DFT results

Calculations on ZnMn3O4 in P-43m, no. 215 with rigid-ion Morse (force field) (remark: not the ground state) yield a volume of 13.3 Å³ per atom.